amorphous SiO2 bearing 4.1 silicon-bound CH3 groups per square nanometer, O atom (in O2; bonded to O, and to C of the surface) of reacted O2 (turned into CH3O2 (with CH3 from the slab, on Si)), adsorbed at a surface density of 0.69 × 10¹⁴ per cm² by PBEsol ΔSCF on r2SCAN+rVV10 geometries (remark: not checked against measurements; one small patch, and a learned potential made the glass; other products may be lower; less sure, as electrons probably drifted into a level that the hole pulls down) → ΔBE(O 1s) vs. gas-phase H2O (reference O bonded to 2 H) -0.63 eV
bare W(110), tetrakis(dimethylamido)hafnium adsorbed on a full inhibitor layer of trimethoxy(phenyl)silane (bound by SiPh(OMe)3 → SiC9H13O3* + ½ H2; 1.3 per nm²), 1.48 nm² cell by r2SCAN+rVV10 → shortest adsorbate–surface H–W distance (H of the adsorbate, W of the surface) 2.92 Å, z(Hf, precursor) − z(top heavy atom, undisturbed layer) 0.8 Å, q_Bader of the adsorbed molecule -0.02 e
cleavage of the Ge–O bond by aqueous HF2⁻ in the Ge(OH)3-OGeH3 cluster model of GeO2, 3 extra explicit H2O, [etchant] = 1 M, associative pathway by LC-ωPBE-D3(BJ)/SMD//B3LYP-D4 (remark: this method missed its lab check; the change with temperature is unreliable) → base-10 logarithm of the per-bond Eyring rate in s⁻¹ at 80 °C and an etchant concentration of 1 mol L⁻¹ 4.2
polar Pca2₁ phase of Hf0.5Zr0.5O2 with 6.25 cat.% Sc and compensating vacancies on 1.56% of O sites, film orientation (111), biaxial strain +1%, one Hf15Zr15Sc2O63 SQS, switching path: uniform, via tetragonal by r²SCAN (remark: the same calculation in r2SCAN+rVV10 missed its lab check; real films switch at far lower fields) → homogeneous-switching coercive field from the path's steepest slope, forward 11.2 MV/cm, E_c,int from the path's maximum slope, backward direction 10.4 MV/cm
gas-phase dissociative ionization e⁻ + AgMe → Ag + CH3⁺ + 2 e⁻ by PBE0-D3(BJ)//ωB97X-D3(BJ) (remark: not checked against measurements) → E_th (thermochemical, 0 K) 11.72 eV
gaseous ScCl3(SMe2), name: trichloro(dimethyl sulfide)scandium by ωB97M-V//ωB97X-D3(BJ) → S(3p) character of the hole left by vertical ionisation 74 %, H(1s) character of the hole left by vertical ionisation 10 %, Sc(3d) character of the hole left by vertical ionisation 4 %, RMS radius of the orbital vacated by vertical ionization 1.7 Å
gas-phase dissociative electron attachment e⁻ + Ti(C5Me5)(OMe) → Ti(OMe)⁻ + C5Me5 by ωB97M-V//ωB97X-D3(BJ) (remark: not checked against measurements) → E_th (thermochemical, 0 K) 3.55 eV
amorphous InGaZnO_x (In/Ga/Zn molar ratio 2/1/3), O atom (neighbours Ga at 1.88 Å (which has 4 O), Zn at 1.98 Å (4 O), Zn at 2.12 Å (3 O), In at 2.29 Å (6 O); 2.55 Å from the defect) at an O vacancy holding two H (charge 0; as two H on metals; the missing O was bonded to 1 In, 1 Ga and 2 Zn; nearest metals Ga at 1.9 Å, Zn at 2.1 Å, Zn at 2.1 Å, In at 2.4 Å and Zn at 3.3 Å) by HSE06 on r2SCAN geometries (remark: such values missed their lab check; a learned potential made the glass) → ¹⁷O quadrupole coupling C_Q (eQV_zz/h) 3.57 MHz, asymmetry parameter of the nuclear quadrupole interaction 0.85
the reactant complex of the gas-phase protolysis RhCl(CO)2 + H2O2 → Rh(OOH)(CO)2 + HCl, singlet by ωB97X-D3(BJ) → Rh–Cl separation for the bond that undergoes scission in the reaction 2.32 Å, Mayer bond order (MBO) of the Rh–Cl bond cleaved during the reaction 0.69, H–O separation for the bond that undergoes scission in the reaction 0.99 Å, Mayer bond order (MBO) of the H–O bond cleaved during the reaction 0.90, Rh–O separation for the bond created by the reaction 2.17 Å, rhodium-oxygen bond order from Mayer analysis for the bond that the reaction forms 0.32
gas-phase dissociative ionization e⁻ + GaH(OiPr) → Ga(OiPr) + H⁺ + 2 e⁻ by CCSD(T)//ωB97X-D3(BJ) (remark: not checked against measurements) → E_th (thermochemical, 0 K) 14.61 eV
YF3(010), ligand transfer F* + Hacac → acac* + HF, which hands acac to a top Y atom (originally bonded to 8 F), 1.66 nm² cell by r2SCAN+rVV10 → r(O–Y) for the newly formed bond, product 2.24 Å
isolated neutral Ru–In atom pair, lowest-energy state found, classical scattering from the repulsive branch, as a function of c.m. collision energy by scalar-relativistic Hartree-Fock (remark: not checked against measurements) → σ_m at 100 eV 5.35 Å², σ_m at 300 eV 3.35 Å², σ_m at 1000 eV 1.87 Å², σ_m at 3000 eV 1.03 Å²
the gas-phase dissociative ionization e⁻ + Ir(Me-amd)2 → Ir(Me-amd)⁺ + Me-amd + 2 e⁻, Me-amd: N,N'-dimethylacetamidinato by r2SCAN-D4//ωB97X-D3(BJ) (remark: not checked against measurements) → E_th (thermochemical, 0 K) 10.92 eV
an isolated pair of neutral Ti and Pd atoms, lowest electronic state found, relative to the separate atoms by scalar-relativistic CCSD(T) (remark: not checked against measurements) → energy relative to the separated atoms at R = 0.3 Å 6846.4 eV, energy relative to the separated atoms at R = 0.35 Å 4589.3 eV, energy relative to the separated atoms at R = 0.4 Å 3208.5 eV, energy relative to the separated atoms at R = 0.45 Å 2312.2 eV, energy relative to the separated atoms at R = 0.5 Å 1707.5 eV, energy relative to the separated atoms at R = 0.6 Å 975.5 eV
CoSi2 (cobalt disilicide) (Fm-3m, #225), free-standing [110] NW (diameter 1.63 nm), 63 atoms per unit cell, composition Co21Si42 by r²SCAN (remark: not checked against measurements) → energy per atom relative to the bulk crystal at 0 K 0.384 eV atom⁻¹, excess energy normalized by the nominal surface area at 0 K 2.01 J/m2
polar Pca2₁ phase of ZrO2 with 6.25 cat.% La and compensating vacancies on 1.56% of O sites, one Zr30La2O63 quasi-random supercell as a single-domain (001) film, equibiaxial strain of +3%, Voigt axes set with 1 on the long axis and 3 on the polarization vector counted from the fluorite structure by PBEsol (remark: not checked against measurements) → stiffness coefficient C44 67 GPa, stiffness coefficient C55 29 GPa, stiffness coefficient C66 65 GPa
SiBrCl* → SiBr* + Cl* on Si-terminated HfSi(210) (b < c < a) by optB88-vdW//rev-vdW-DF2 (remark: not checked against measurements) → Δ_rE for separately adsorbed species -0.33 eV
gas-phase dissociation WF5(OtBu)⁺ → WF4(OtBu)⁺ (as loosely held pieces) + F by ωB97M-V//ωB97X-D3(BJ) (remark: not checked against measurements; the ion is at best metastable) → energy of dissociation at 0 K 1.62 eV
AlClI2 adsorbed on an aluminum-terminated γ-TiAl(110) slab by r2SCAN+rVV10//rev-vdW-DF2 (remark: the same calculation in rev-vdW-DF2 missed its lab check; the slab's lower magnetic state isn't used) → adsorption energy E_ads (negative = bound) -2.35 eV, formation energy ΔE_f with respect to solid aluminum and gaseous HCl, HI and H2 -5.27 eV
hydroxylated m-HfO2(-111) (2.3 nm⁻² terminal OH, 2.3 nm⁻² bridging OH) with 0.8 nm⁻² adsorbed HCl, lateral cell area of 1.31 nm² by r2SCAN+rVV10 (remark: from a provisional projection) → mean ICOHP of the intact Hf–O back bonds before modification, for surface Hf bonded to 1 Cl of the added atoms -4.87 eV, ⟨ICOHP⟩ of intact Hf–O backbonds, after modification, surface Hf with 1 added Cl -4.21 eV
Be-doped rock-salt MgO (4 Be replacing Mg in 16 formula units), one quasi-random cell, (001) film clamped to the lattice of NbN, space group P1, pseudocubic axes a ≤ b, single domain at 0 K and fixed strain by r2SCAN+rVV10 with PBEsol's Born charges and ε∞ (remark: not checked against measurements; the rock-salt cell is far from its ideal form; r2SCAN+rVV10 missed a lab check of how strain shifts anatase's soft mode; r2SCAN+rVV10 misses the rise in permittivity seen in real (Be,Mg)O films) → electric-field-induced polarisation at 1 MV/cm along the softer of the two film-normal directions 0.76 μC cm⁻², capacitive energy density at 1 MV/cm (E ⊥ film plane, softer bias direction) 0.39 J/cm³
the aqueous equilibrium [VO(OH)3] ⇌ [VO2(OH)2]⁻ + H⁺ by LC-ωPBE-D3(BJ)/SMD//B3LYP-D4 with no outer waters and a literature proton hydration energy (remark: the same calculation in ωB97M-V/SMD missed its lab check; the method's mean absolute error on like measurements is 4.1 log units) → negative base-10 logarithm of the acid dissociation constant at 25 °C 4.2
monoclinic P21/c ZrO2 co-doped with Lu (12.5%) and Ta (12.5%) on the cation sublattice, zero stress, one Zr24Lu4Ta4O64 special quasirandom structure (SQS) by PBEsol (remark: not checked against measurements) → relative energy (polar Pca2_1 phase = 0) -43.1 meV per formula unit
Ca-doped, O-deficient Pca2_1 HfO2 with Ca on 3.12% of cation sites and O vacancies on 1.56% (charge-compensating) plus 1.56% (uncompensated) of the O sites, no applied stress, one quasirandom Hf31CaO62 supercell, single-domain homogeneous reversal, Pbcm-mediated, O crossing from one side of the cation planes to the other by LDA (remark: not checked against measurements) → energy barrier for polarization reversal 156.6 meV per formula unit, energy difference between the reversed and initial states at fixed dopant positions 8.8 meV per formula unit, c-axis spontaneous polarization, half the polarization change on switching 66.0 μC cm⁻²
a-HfO2/a-SiO2 stack, Si atom (bonded to 3 O at 1.54 to 1.56 Å; 2.2 Å from the defect's centre; 3.6 Å into the amorphous SiO2 from the interface) at an O vacancy (charge +2; 3.1 Å into the amorphous SiO2 from the interface) in a stack by HSE06 ΔSCF (remark: atoms' shifts narrowly missed their lab check; one small model of the interface; includes a wider rearrangement of the stack; the frozen core made Si's shifts 12% too large in test molecules; not converged with the cell's size) → Si 2p core-level shift (CLS) referenced to the same atom in the defect-free cell 2.00 eV
Ge–H bond breaking by F⁻ attack on Ge(SiH3)(OH)2-H in water (cluster model for SiGe), 3 extra explicit H2O, [etchant] = 1 M, associative pathway by ωB97M-V/SMD//B3LYP-D4 (remark: this method missed its lab check; in ωB97M-V/SMD it lies below a neighboring minimum, so is no barrier from that side) → relative Gibbs energy of the third transition state (hydrogen transfer, 25 °C, separated reactants = 0) 132.7 kJ mol⁻¹
AuAl (amorphous), liquid-quenched by PBEsol (remark: a learned potential made the glass) → shortest Al–Al distance 2.66 Å, shortest Al–Au distance 2.45 Å, shortest Au–Au distance 2.70 Å
CN* → C* + N* on Mo(110) by r2SCAN+rVV10//rev-vdW-DF2 (remark: the same calculation in rev-vdW-DF2 missed its lab check) → reaction barrier measured from the adsorbed reactant 1.51 eV
the reaction BHN(C(CH3)(NCH3))(CH3)* → Me-amd* + BH* on Ni(111), Me-amd: N,N'-dimethylacetamidinate by r2SCAN+rVV10//rev-vdW-DF2 (remark: the same calculation in rev-vdW-DF2 missed its lab check) → reaction barrier measured from the adsorbed reactant 0.83 eV
clean Ge(001) 2×1, reaction As (adatom) + Ge (top layer) → As (top layer) + Ge (adatom) (incorporation of an adatom), 2.56 nm² slab cell by r2SCAN+rVV10 → ⟨r⟩ of the As–host bonds with As in the adatom position 2.48 Å, mean arsenic–host bond length with arsenic in the outermost layer 2.50 Å
cubic indium(III) oxide, missing In atom (V_In), charge -2, spin 1/2, on the In site with 6 O at a mean 2.19 Å, about C1 symmetry, nucleus: In with 6 O at 2.13 to 2.23 Å, 4.71 Å from the atom with the most spin by PBEsol on HSE06 geometries (remark: this charge is never the stable one) → NQCC of ¹¹⁵In -97.1 MHz, atomic spin population (Voronoi partitioning) 0.000 electrons
sandwich of non-crystalline SiO2 between molybdenum (110) slabs enriched in oxygen by 1.8 atoms per nm², mean line of the regular Si atoms 3 to 5.5 Å from the metal in the amorphous SiO2 in a stack by PBEsol on r2SCAN geometries (remark: one small model of the interface; the stack has a lower, rebuilt form; the frozen core made Si's shifts 12% too large in test molecules) → spread (standard deviation) of initial-state 2p core-level shifts among silicon atoms 0.18 eV